First-principles data

compound & symmetry & theory & single-crystal elastic constant C33 [GPa] & single-crystal elastic constant C44 [GPa] & ν$_{VRH}$ & longitudinal sound velocity v$_l$ (polycrystalline) [km/s] & transverse sound velocity v$_t$ of the polycrystalline aggregate [km/s] & Debye temperature Θ$_D$ from the average sound velocity [K] \\
\hline
Sc$_3$Ir$_2$Cd$_3$ & P$\bar{6}$2m & PBEsol & 158.4 & 45.27 & 0.326 & 4.205 & 2.139 & 267.9 \\